TaNbIr2Ge2 in #6 / r2SCAN shifted to the HSE06 gap / index of refraction at 589 nm along a principal axis tilted 5° from a 4.88 / refractive index at 589 nm for light polarized along b 4.89 / principal refractive index at 589 nm (axis nearly normal to the ab plane) 4.91
Nb6C3N in #146 / r2SCAN meta-GGA / CIE L* 79 / CIELAB a* 0.00 / CIELAB b* (+ yellow, − blue) 3 / CIE 1976 a,b chroma 3